## Ta2Mn in P21/m
r2SCAN results
mean bond length between the Mn site and its 12 nearest neighbours: 2.800 angstrom